r2SCAN predicts that MgCd3O4 [Pmmm, No. 47] (+3% (001) biaxial strain, out-of-plane dimension fixed) (remark: doubtful: two programs disagree under PBEsol) has an energy relative to the unstrained structure of 21.16 meV per atom.

optPBE-vdW gives ZnCdSe2 [R3m, No. 160] a V/N of 27 Å^3/atom.